Computed values

## F/SiO2(0001) (α-quartz, F coverage 9.7 nm⁻²), etch step (*O)2SiF2 + H(g) → (*O)SiHF2 + *O• (H• breaking the Si-O back bond, from the Si side), simulation box with 1.44 nm² in-plane area
HSE06-D3(BJ)//r2SCAN+rVV10 results
remark: not checked against measurements
initial-state adsorption energy E_ad (negative for binding): -0.02 eV
E_rxn (product minus isolated reactants): 1.94 eV

## AlN(10-10) surface without adsorbates, reaction Al(CH3)3(g) → Al(CH3)2* + CH3* (dissociative adsorption; Al(CH3)2 goes to the N atom and CH3 to the Al atom) at two top atoms that face each other across a trough (bare Al and bare N), slab model with a 1.23 nm² lateral cell
rev-vdW-DF2//r2SCAN+rVV10 results
remark: not checked against measurements
pre-reaction adsorption energy, negative when bound: -2.71 eV
energy change on going from the separated reactants to the product: -3.03 eV